First-principles data

Within GGA-PBEsol, the MgLa₂ (1 0 0) surface in Cmcm, #63 (3.8 Å thick layer) is found to have a work function φ of 2.99 eV.

Within GGA-PBEsol, the Sr₂MgZnBi₄ (1 0 0) surface in I4̄m2, #119 (9.1 Å thick layer) is found to have a calculated Eg of 0.00 eV.

Within DFT-LDA, the Mo (0 0 1) surface in Pm3̄n, #223 (3.1 Å thick layer) is found to have a density of electronic states g(E) within roughly 0.2 eV on either side of the Fermi level of 1.203 states/eV per atom.

Within PET-MAD-S 1.6 (machine-learned potential), V_W⁰ (next to 1 Nb and 7 Ta) in Ta₅NbW₆ in Immm, #71 (24-atom host supercell, chemical potentials taken from the elemental phases) is found to have a defect formation energy of 2.49 eV.